Computed values

formula, system, method, remark, minimum non-bonding separation of adsorbate C from surface In [Å]
"RuCp2 adsorbed on fluorinated bixbyite In2O3(111), with 10.1 F per nm²", "intact molecule, surface coverage 0.56 nm^-2", r²SCAN+rVV10, "the gap nearly closes, so it's sensitive to the cell and method; one of several forms of this termination", 3.03